{"compound": "amorphous indium gallium zinc oxide with an atomic ratio of In:Ga:Zn = 2:1:1", "system": "O atom (bonded to 3 In and 1 Ga at 1.91 to 2.40 Å), melt-quench model no. 1, without defects", "method": "HSE06 on r2SCAN geometries", "remark": "such values missed their lab check; a learned potential made the glass", "NQCC C_Q for ¹⁷O [MHz]": 2.94}